Simulation summary

Within B3LYP, SrCaF4 (space group R-3m) (-1.5% biaxial strain in the (0001) plane) is found to have a calculated E_gap of 9.48 eV.
Within DFT (r2SCAN), Nb2CS (space group Pmc21) (at 4.5 GPa) is found to have a mass per unit volume of 6.503 g/cm^3, an avg. NN distance r_NN of 2.138 Å and a mean S-site bond distance (CN = 4) of 2.497 Å.
Within DFT (LDA), MnPS3 (space group C2/m) is found to have a volume of 18.7 Å^3/atom.
An isolated sheet of PbSe (ΔL/L_0 = +1% along the in-plane direction orthogonal to a shortest lattice vector, other dimensions clamped) was studied in DFT (LDA), where its CBM depth below vacuum equals 3.55 eV.
Within DFT-PBEsol, Cd3MgSn2O8 (space group Pm) (-2% isotropic strain within the (100) plane) is found to have an a of 5.585 Å, a length of lattice vector b of 3.108 Å, a lattice parameter c of 9.660 Å, a mass per unit volume of 7.198 g/cm^3, an avg. NN distance r_NN of 2.114 Å and a shortest Cd nearest-neighbour distance of 2.236 Å.
Within PET-OMAD-S (machine-learned potential), GaAl2N3 (space group Cm) is found to have a volume of 10.8 Å^3/atom.
BaAlSiH (space group P3m1) was studied in DFT-PBEsol, where its softest optical mode frequency at q = 0 (negative if unstable) equals 145.8 1/cm.
Within LDA+U, CsRbMnHgF6 (space group P4/nmm) (remark: doubtful: it includes the strain energy of another functional's geometry) is found to have an energy relative to the F-43m ordering of -7.128 meV per atom.